Calculations on MgO (space group F-43m) (temperature: 300) with DFT (r2SCAN) yield a phonon thermal conductivity κ$_{ph}$ in the direction where it is highest, from the Boltzmann equation with r2SCAN at 300 K of 126.69 W/m·K, a κ$_{L}$ (avg., isotopically pure, 300 K, r2SCAN-BTE) of 143.08 W/m·K, a proportion of heat-carrying phonon scattering due to four-phonon interactions in an r2SCAN BTE calculation at 300 K of 4.0 %, a phonon mean-free-path at a normalised accumulated thermal conductivity of 0.5 at 300 K (Peierls–Boltzmann equation, r²SCAN) of 65.7 nm, a κ$_{ph}$,a (300 K, r2SCAN BTE) of 126.69 W/m·K and a b-axis lattice thermal conductivity at 300 K from the Boltzmann transport equation with r2SCAN of 126.69 W/m·K. Experimentally, MgO (Fm-3m) has a thermal conductivity of 36 W/(m K) (filler material).

Calculations on MgBeS$_{2}$ (space group No. 122) with hybrid DFT (HSE06) yield a theoretical band-gap energy of 4.16 eV.

Calculations on K$_{3}$Bi$_{2}$InS$_{6}$ (space group No. 166) with r2SCAN+rVV10 yield a mean atomic volume of 25.8 Å³/atom.

With r2SCAN+rVV10, we obtain for AlB2-type BaGa$_{2}$ a formation energy per atom of -0.58 eV atom⁻¹.